Crystal	Space group	Functional	Remark	Highest zone-center phonon [cm-1]
LuTaO4	C2/m	MACE-MPA-0 (machine-learned potential)	without LO-TO splitting	828
YSeF	P4/nmm	SevenNet-0 (machine-learned potential)	without LO-TO splitting	294
Fe$_{2}$Ni	#62	EAM (force field)	doubtful: it relaxed to a cell whose proportions differ from the given one's by over 8%; without LO-TO splitting	426
InMnGaF6	P312	GGA-PBEsol	without LO-TO splitting	485
MgZr$_{2}$N$_{3}$	#62	GGA-PBEsol	without LO-TO splitting	595
Ca$_{6}$AuSb$_{2}$	#189	GGA-PBEsol	without LO-TO splitting	229
YZnNiGe2	I-4m2	GGA-PBEsol	without LO-TO splitting	267
Co5Pt4	I4/mmm	MACE-MPA-0 (machine-learned potential)	without LO-TO splitting	226
NbW$_{2}$Mo	#71	GGA-PBEsol	without LO-TO splitting	273
Ga$_{2}$BAs$_{2}$Sb	#44	PET-MAD-S 1.6 (machine-learned potential)	without LO-TO splitting	583
RaGaAs	#156	PET-MAD-S 1.6 (machine-learned potential)	without LO-TO splitting	164
BaAuSn	#187	r²SCAN	doubtful: it relaxed to a cell whose proportions differ from the given one's by over 8%; without LO-TO splitting	137
Fe$_{2}$Pd$_{6}$Au	#69	GGA-PBEsol	without LO-TO splitting	219
CrTi$_{2}$MoN$_{4}$	#156	MACE-MPA-0 (machine-learned potential)	without LO-TO splitting	549
TiRuRhAl	#216	PET-OMAD-S (machine-learned potential)	without LO-TO splitting	320
Zr$_{8}$Au	#139	PET-OMAD-S (machine-learned potential)	doubtful: it relaxed to a cell whose proportions differ from the given one's by over 8%; without LO-TO splitting	187